First-principles data

At the DFT-HSE06 level, BaCa5Sr2Ta4O18 in P-6 (remark: doubtful: it includes the strain energy of another functional's geometry) shows a Ba3SrTa2O9–Ca3SrTa2O9 mixing energy (P63/m endmembers as reference) of -2.038 meV/atom.